Calculated properties

[phonons alone in PBEsol, at 300 K] Cu3Al [P63/mmc]: 300 K mean free path of conduction electrons = 19.9 nm
[phonons alone in PBEsol, at 300 K] Ga2 Lu1 Pd1 [Cmcm, no. 63]: 300 K mean free path of conduction electrons = 8.0 nm
[phonons alone in PBEsol, at 300 K] Ca2 Mg1 Pt3 [R3̄m, no. 166]: 300 K mean free path of conduction electrons = 13.5 nm
[phonons alone in PBEsol, at 300 K] Ge1 Sc1 Ti1 [P4/nmm, no. 129]: 300 K mean free path of conduction electrons = 4.2 nm